Formula, Symmetry, System, Theory, Result
cubic K₂RuH₆, Fm3̄m, -, HSE, theoretical band gap 2.62 eV
La6WO12, R-3, (21-31) surface, r²SCAN, surface energy 0.71 J/m²
monoclinic Sc₈ThSi₂S₉, C2/m, interstitial He, r²SCAN, binding energy of one added He atom -0.29 eV; volume that one added He atom takes up 3.2 Å³; change of the cell's net moment with one He atom added 0.00 μB
hexagonal Sc₂Tc₃Si, P6₃/mmc, -, r²SCAN, formation energy -0.52 eV per atom
trigonal CsHf₂N₃, P3̄m1, -, r²SCAN, volume 15.3 Å³ per atom
orthorhombic Rb₂GeCl₄ (001) surface, Pnma, -, r2SCAN+rVV10, ionization energy 5.30 eV
orthorhombic Ta₄W₅Re₃C₈N₄, Imm2, -, r²SCAN, formation energy -0.46 eV per atom
rhombohedral Hg₂InNbO₆, R3̄, -, HSE, theoretical band gap 2.64 eV